Computed values

When an O atom (bonded to 2 In and 2 Zn at 2.00 to 2.15 Å) in low-density a-InGaZnO<sub>4</sub> (ρ = 4.75 g/cm³) (pristine structure from quench run 6) is calculated with DFT (r2SCAN) (remark: such values missed their lab check; a learned potential made the glass), the ¹⁷O quadrupolar coupling constant C_Q is -2.79 MHz and the η (EFG) is 0.60.
We ran r2SCAN molecular dynamics on the recoil ejection of O from the surface of α-cristobalite SiO<sub>2</sub>(101) slab bearing 4.9 chlorine atoms per square nanometer (1.63 nm² slab at 0 K, O launched along the outward normal from 1.87 Å below the top atom, 2 bonds to substrate Si) (remark: not checked against measurements) and found that its threshold recoil energy is 11.0 eV and its ratio of threshold recoil energy to frozen-atom removal energy is 1.17.